DFT results

Q: What does r2SCAN-D4/SMD//B3LYP-D4 give for the aqueous cleavage of the Si-O bond of Si(CH2CH2CF3)(CH3)2-OSiH3 (a cluster model of a silylated oxide or low-k film) by HF (3 further explicit waters, etchant at 1 mol/L, associative path) (remark: this method missed its lab check; in ωB97M-V/SMD it lies below a neighboring minimum, so is no barrier from that side)?
A: The Gibbs energy of the first transition state relative to the separated reactants (Si-F forms and 2 H transfers, 25 °C) is 97.8 kJ/mol and the Gibbs energy of the second transition state relative to the separated reactants (Si-O breaks and 2 H transfers, 25 °C) is 96.6 kJ/mol.

Task: estimate the r2SCAN-D4/SMD//B3LYP-D4 result for the aqueous cleavage of the Si-Si bond of SiF3-SiH2CH3 (a cluster model of carbon-doped silicon) by OH⁻ (explicit solvation by 3 further H2O, 1 mol dm⁻³ etchant, by an associative mechanism) (remark: this method missed its lab check).
Answer: Gibbs energy of the first transition state relative to the separated reactants (Si-O forms and 2 H transfers, 25 °C) 29.2 kJ/mol, Gibbs energy of the first intermediate relative to the separated reactants (adduct, 25 °C) -58.7 kJ/mol, Gibbs energy of the second transition state relative to the separated reactants (Si-Si breaks, 25 °C) 31.3 kJ/mol, Gibbs energy of the second intermediate relative to the separated reactants (with the bond broken and a new group on the center, 25 °C) 13.3 kJ/mol, Gibbs energy of the third transition state relative to the separated reactants (2 H transfers, 25 °C) 13.7 kJ/mol and Gibbs energy of the product complex relative to the separated reactants (25 °C) -168.9 kJ/mol